DFT results

With r2SCAN+rVV10, we obtain for one HCl molecule in a-SiO2 (at one cell's bottleneck, in a ring of 7 Si and 7 O atoms, centred 2.22 Å from the nearest atom of the undisturbed glass, closest contact H to O 2.04 Å, at the transition state) (remark: a learned potential made the glass) an ω_harm of the guest (highest mode, fixed host) of 2970 1/cm, an ω_harm of the guest (2nd highest mode, fixed host) of 610 1/cm, a 3rd highest harmonic frequency of the guest (host atoms fixed) of 340 1/cm, a harmonic vibrational frequency of the guest's 4th highest mode with the glass atoms frozen of 240 1/cm and a harmonic vibrational frequency of the guest's 5th highest mode with the glass atoms frozen of 200 1/cm.
Calculations on one triplet O2 molecule in hydrogenated amorphous carbon (a-C:H) with 36% H (modelled as C96H54) (at one cell's lowest site, centred 2.17 Å from the nearest atom of the undisturbed glass, closest contact O to H 2.18 Å, at rest) with r2SCAN+rVV10 (remark: the glass is a bond-switching model; the search can miss sites where the gas takes an electron or reacts) yield an ω_harm of the guest (highest mode, fixed host) of 1440 1/cm, an ω_harm of the guest (2nd highest mode, fixed host) of 220 1/cm, a 3rd highest harmonic frequency of the guest (host atoms fixed) of 180 1/cm, a harmonic vibrational frequency of the guest's 4th highest mode with the glass atoms frozen of 160 1/cm, a harmonic vibrational frequency of the guest's 5th highest mode with the glass atoms frozen of 140 1/cm and a harmonic vibrational frequency of the guest's 6th highest mode with the glass atoms frozen of 50 1/cm.